First-principles data

PET-OMat-S+D3(BJ) (machine-learned potential) gives Cs2TaSBr5 (No. 107) an elastic constant C44 of 7.60 GPa, a Poisson's ratio (Hill) of 0.280, a polycrystalline longitudinal sound velocity of 2.127 km s⁻¹, a polycrystalline shear wave velocity of 1.176 km s⁻¹ and a Debye temperature ΘD from the average sound velocity of 120.3 K.

MACE-MPA-0 (machine-learned potential) gives CaScCu2Si2 (No. 164) an elastic constant C44 of 36.54 GPa, a Poisson's ratio (Hill) of 0.210, a polycrystalline longitudinal sound velocity of 5.489 km s⁻¹, a polycrystalline shear wave velocity of 3.326 km s⁻¹ and a Debye temperature ΘD from the average sound velocity of 418.0 K.

HSE06 predicts that LuTaN2 (No. 194) has an elastic constant C44 of 202.2 GPa, a Poisson's ratio (Hill) of 0.208, a polycrystalline longitudinal sound velocity of 6.296 km s⁻¹, a polycrystalline shear wave velocity of 3.822 km s⁻¹ and a Debye temperature ΘD from the average sound velocity of 556.6 K.

GFN1-xTB (tight binding) gives Ga5SbAs4 (No. 119) an elastic constant C44 of 32.77 GPa, a Poisson's ratio (Hill) of 0.296, a Vickers hardness predicted by an empirical model of 4.005 GPa, a polycrystalline longitudinal sound velocity of 4.235 km s⁻¹, a polycrystalline shear wave velocity of 2.280 km s⁻¹ and a Debye temperature ΘD from the average sound velocity of 259.0 K.

rev-vdW-DF2 gives IrPdCuGa (No. 216) an elastic constant C44 of 102.2 GPa, a Poisson's ratio (Hill) of 0.355, a polycrystalline longitudinal sound velocity of 4.679 km s⁻¹, a polycrystalline shear wave velocity of 2.220 km s⁻¹ and a Debye temperature ΘD from the average sound velocity of 310.1 K.

PET-OMat-S (machine-learned potential) predicts that Pt2NiRu5 (No. 139) has an elastic constant C44 of 166.5 GPa, a Poisson's ratio (Hill) of 0.288, a polycrystalline longitudinal sound velocity of 5.580 km s⁻¹, a polycrystalline shear wave velocity of 3.044 km s⁻¹ and a Debye temperature ΘD from the average sound velocity of 420.4 K.

PET-OMAD-S (machine-learned potential) gives SrCa3Zn2 (No. 123) an elastic constant C44 of 16.77 GPa, a Poisson's ratio (Hill) of 0.218, a polycrystalline longitudinal sound velocity of 3.858 km s⁻¹, a polycrystalline shear wave velocity of 2.317 km s⁻¹ and a Debye temperature ΘD from the average sound velocity of 244.3 K.

PET-OMat-S (machine-learned potential) gives Ti2HfBi (No. 123) an elastic constant C44 of 60.26 GPa and a Poisson's ratio (Hill) of 0.307.

SevenNet-l3i5 (machine-learned potential) predicts that TiHfIr2 (No. 123) has an elastic constant C44 of 14.12 GPa, a Poisson's ratio (Hill) of 0.463, a polycrystalline longitudinal sound velocity of 3.612 km s⁻¹, a polycrystalline shear wave velocity of 0.954 km s⁻¹ and a Debye temperature ΘD from the average sound velocity of 127.5 K.

PET-OMat-S (machine-learned potential) gives HfTeH2 (No. 107) an elastic constant C44 of 53.67 GPa, a Poisson's ratio (Hill) of 0.208, a polycrystalline longitudinal sound velocity of 4.288 km s⁻¹, a polycrystalline shear wave velocity of 2.603 km s⁻¹ and a Debye temperature ΘD from the average sound velocity of 347.4 K.

PET-MAD-S 1.6 (machine-learned potential) predicts that SnSi6C (No. 156) has an elastic constant C44 of 46.15 GPa, a Poisson's ratio (Hill) of 0.273, a Vickers hardness predicted by an empirical model of 7.127 GPa, a polycrystalline longitudinal sound velocity of 6.826 km s⁻¹, a polycrystalline shear wave velocity of 3.814 km s⁻¹ and a Debye temperature ΘD from the average sound velocity of 472.5 K.

LDA gives GaBr2I (P63/mmc) (remark: doubtful: it relaxed to a cell whose proportions differ from the given one's by over 8%) an elastic constant C44 of -13.86 GPa.

EAM (force field) gives ZrCuAg (No. 129) an elastic constant C44 of 48.08 GPa, a Poisson's ratio (Hill) of 0.369, a polycrystalline longitudinal sound velocity of 3.829 km s⁻¹, a polycrystalline shear wave velocity of 1.744 km s⁻¹ and a Debye temperature ΘD from the average sound velocity of 226.4 K.

SevenNet-0 (machine-learned potential) gives Li4CdN2 (No. 166) an elastic constant C44 of 34.08 GPa, a Poisson's ratio (Hill) of 0.253, a polycrystalline longitudinal sound velocity of 5.665 km s⁻¹, a polycrystalline shear wave velocity of 3.259 km s⁻¹ and a Debye temperature ΘD from the average sound velocity of 477.1 K.

GGA-PBEsol predicts that Ti3Ru2Zn (P4/mmm) has an elastic constant C44 of 94.44 GPa, a Poisson's ratio (Hill) of 0.287, a polycrystalline longitudinal sound velocity of 6.256 km s⁻¹, a polycrystalline shear wave velocity of 3.418 km s⁻¹ and a Debye temperature ΘD from the average sound velocity of 466.7 K.

GGA-PBEsol predicts that BaScTe2F (No. 123) has an elastic constant C44 of 26.11 GPa, a Poisson's ratio (Hill) of 0.252, a polycrystalline longitudinal sound velocity of 4.212 km s⁻¹, a polycrystalline shear wave velocity of 2.426 km s⁻¹ and a Debye temperature ΘD from the average sound velocity of 266.2 K.

PET-OMat-S (machine-learned potential) predicts that Li2BaSe2 (P-3m1) has an elastic constant C44 of 24.83 GPa, a Poisson's ratio (Hill) of 0.236, a polycrystalline longitudinal sound velocity of 3.946 km s⁻¹, a polycrystalline shear wave velocity of 2.319 km s⁻¹ and a Debye temperature ΘD from the average sound velocity of 258.3 K.

MACE-MPA-0 (machine-learned potential) predicts that AgLi4NBr2 (R-3m) has an elastic constant C44 of 10.48 GPa, a Poisson's ratio (Hill) of 0.314, a polycrystalline longitudinal sound velocity of 3.791 km s⁻¹, a polycrystalline shear wave velocity of 1.974 km s⁻¹ and a Debye temperature ΘD from the average sound velocity of 256.7 K.

PET-OMat-S (machine-learned potential) predicts that SnGe4C (I-4m2) (remark: doubtful: the cell is unstable against strain in DFT) has an elastic constant C44 of 38.22 GPa, a Poisson's ratio (Hill) of 0.295, a Vickers hardness predicted by an empirical model of 4.789 GPa, a polycrystalline longitudinal sound velocity of 4.458 km s⁻¹, a polycrystalline shear wave velocity of 2.404 km s⁻¹ and a Debye temperature ΘD from the average sound velocity of 288.5 K.

GGA-PBEsol predicts that FrOsF6 (No. 166) has an elastic constant C44 of 2.71 GPa, a Poisson's ratio (Hill) of 0.319, a polycrystalline longitudinal sound velocity of 1.865 km s⁻¹, a polycrystalline shear wave velocity of 0.962 km s⁻¹ and a Debye temperature ΘD from the average sound velocity of 118.8 K.

PET-MAD-S 1.6 (machine-learned potential) gives V4AlSnC2 (No. 187) an elastic constant C44 of 117.5 GPa, a Poisson's ratio (Hill) of 0.212, a polycrystalline longitudinal sound velocity of 6.933 km s⁻¹, a polycrystalline shear wave velocity of 4.191 km s⁻¹ and a Debye temperature ΘD from the average sound velocity of 591.8 K.

MACE-MPA-0 (machine-learned potential) predicts that GdScO2 (No. 166) has an elastic constant C44 of 39.36 GPa, a Poisson's ratio (Hill) of 0.294, a polycrystalline longitudinal sound velocity of 5.269 km s⁻¹, a polycrystalline shear wave velocity of 2.846 km s⁻¹ and a Debye temperature ΘD from the average sound velocity of 361.9 K.

PET-MAD-S 1.6 (machine-learned potential) gives Mg2PdH4 (No. 139) an elastic constant C44 of 41.93 GPa, a Poisson's ratio (Hill) of 0.230, a polycrystalline longitudinal sound velocity of 5.677 km s⁻¹, a polycrystalline shear wave velocity of 3.362 km s⁻¹ and a Debye temperature ΘD from the average sound velocity of 532.1 K.

SevenNet-l3i5 (machine-learned potential) gives MgFe2SiP (No. 107) an elastic constant C44 of 39.55 GPa, a Poisson's ratio (Hill) of 0.364, a polycrystalline longitudinal sound velocity of 6.803 km s⁻¹, a polycrystalline shear wave velocity of 3.143 km s⁻¹ and a Debye temperature ΘD from the average sound velocity of 441.7 K.

PET-OMat-S (machine-learned potential) predicts that TaIn3 (No. 139) has an elastic constant C44 of 34.18 GPa, a Poisson's ratio (Hill) of 0.299, a polycrystalline longitudinal sound velocity of 3.703 km s⁻¹, a polycrystalline shear wave velocity of 1.983 km s⁻¹ and a Debye temperature ΘD from the average sound velocity of 237.5 K.

PET-OMat-S (machine-learned potential) gives Na2Li2SSe (No. 99) an elastic constant C44 of 22.73 GPa, a Poisson's ratio (Hill) of 0.215, a polycrystalline longitudinal sound velocity of 5.014 km s⁻¹, a polycrystalline shear wave velocity of 3.022 km s⁻¹ and a Debye temperature ΘD from the average sound velocity of 372.5 K.

GGA-PBEsol gives Mg2ScAg (F-43m) an elastic constant C44 of 55.35 GPa, a free-carrier plasma energy averaged over all directions of 3.774 eV, a direction-averaged resistivity scaling figure of merit (ρ0λ) of 16.50 10⁻¹⁶ Ω m², a Poisson's ratio (Hill) of 0.285, a polycrystalline longitudinal sound velocity of 4.913 km s⁻¹ and a polycrystalline shear wave velocity of 2.696 km s⁻¹.

optB88-vdW predicts that LaHCl2 (No. 160) has an elastic constant C44 of 9.24 GPa and a Poisson's ratio (Hill) of 0.243.

GGA-PBEsol predicts that Sc3LiAl2 (P4/mmm) has an elastic constant C44 of 62.56 GPa, a Poisson's ratio (Hill) of 0.240, a polycrystalline longitudinal sound velocity of 5.987 km s⁻¹, a polycrystalline shear wave velocity of 3.500 km s⁻¹ and a Debye temperature ΘD from the average sound velocity of 429.8 K.

PET-OMAD-S (machine-learned potential) gives NaIn2SbTe2 (I-4m2) an elastic constant C44 of 3.78 GPa, a Poisson's ratio (Hill) of 0.387, a polycrystalline longitudinal sound velocity of 2.759 km s⁻¹, a polycrystalline shear wave velocity of 1.186 km s⁻¹ and a Debye temperature ΘD from the average sound velocity of 119.8 K.

PET-OMAD-S (machine-learned potential) predicts that MgCuSi (No. 129) has an elastic constant C44 of 40.81 GPa, a Poisson's ratio (Hill) of 0.290, a polycrystalline longitudinal sound velocity of 5.669 km s⁻¹, a polycrystalline shear wave velocity of 3.082 km s⁻¹ and a Debye temperature ΘD from the average sound velocity of 410.2 K.

PET-MAD-S 1.6 (machine-learned potential) gives AgAl3P2Te2 (No. 115) an elastic constant C44 of 26.17 GPa, a Poisson's ratio (Hill) of 0.315, a polycrystalline longitudinal sound velocity of 4.733 km s⁻¹, a polycrystalline shear wave velocity of 2.458 km s⁻¹ and a Debye temperature ΘD from the average sound velocity of 279.4 K.